DFT results

Li2NiSn (space group F-43m) by r2SCAN+rVV10 → volume per atom 14 Å³ per atom
WNi3 (space group I4/mmm) by r2SCAN meta-GGA → volume per atom 12 Å³ per atom
BaCu3 (space group P-3) by r2SCAN meta-GGA → volume per atom 24 Å³ per atom
chalcopyrite lithium gallium telluride by r2SCAN+rVV10 → volume per atom 29 Å³ per atom
K2HgSiO4 (space group I-4) by r2SCAN meta-GGA → volume per atom 16 Å³ per atom
Sc2TeSe (space group R3m) by r2SCAN meta-GGA → volume per atom 23 Å³ per atom
Sc2HfTiIr4 (space group Pmm2) by r2SCAN meta-GGA → volume per atom 17 Å³ per atom
Zr24O7N20 (space group P-31m) by r2SCAN meta-GGA → volume per atom 12 Å³ per atom
Ba2ScZrO5F (space group P4mm) by HSE06 hybrid DFT → volume per atom 15 Å³ per atom
Ho2ScHfB8 (space group P6/mmm) by r2SCAN meta-GGA → volume per atom 11 Å³ per atom
LiCdInI3Br (space group Pnma) by r2SCAN meta-GGA → volume per atom 34 Å³ per atom
NaSr2YRu4Si4 (space group P4/mmm) by r2SCAN meta-GGA → volume per atom 22 Å³ per atom
Hf2CuZnGe2 (space group Pmc21) by r2SCAN meta-GGA → volume per atom 16 Å³ per atom
Mg4CdV3F16 (space group Imm2) by r2SCAN+U → volume per atom 12 Å³ per atom
RbAg2TaTe4 (space group I-42m) by r2SCAN+rVV10 → volume per atom 34 Å³ per atom
CuBe5O6 (space group P42/mmc) by r2SCAN+U → volume per atom 7 Å³ per atom
HgZn2Be2S5 (space group P2/c) by r2SCAN+rVV10 → volume per atom 18 Å³ per atom
SbO2(OH) (space group P-1) by r2SCAN+D4 → volume per atom 11 Å³ per atom
SrCdB8O14 (space group Pm) by r2SCAN meta-GGA → volume per atom 8 Å³ per atom
ScMg5 (space group P3m1) by r2SCAN meta-GGA → volume per atom 23 Å³ per atom
Si2As2O7 (space group P-1) by r2SCAN+rVV10 → volume per atom 16 Å³ per atom
Si3As2O9 (space group I-43m) by r2SCAN meta-GGA → volume per atom 13 Å³ per atom
Lu3Cu3Sb4 (space group I-43d) by r2SCAN meta-GGA → volume per atom 21 Å³ per atom
RhIrPt (space group Cmcm) by r2SCAN meta-GGA → volume per atom 14 Å³ per atom
LiMgMn2Te4 (space group I-4) by r2SCAN meta-GGA → volume per atom 32 Å³ per atom
Ba3SrGe2 (space group P-62m) by r2SCAN meta-GGA → volume per atom 38 Å³ per atom
CaBe2Te2 (space group R-3m) by r2SCAN+rVV10 → volume per atom 24 Å³ per atom
ordered Hf0.5Zr0.5As (space group P-6m2) by r2SCAN meta-GGA → volume per atom 20 Å³ per atom
Nb4CrSb4 (space group I4/m) by r2SCAN meta-GGA → volume per atom 21 Å³ per atom
ZnGaGeAs3 (space group C2221) by r2SCAN+rVV10 → volume per atom 22 Å³ per atom
Cs3TaTe4 (space group Pnma) by r2SCAN+rVV10 → volume per atom 46 Å³ per atom
CsLi2Sb (space group R-3m) by r2SCAN+rVV10 → volume per atom 32 Å³ per atom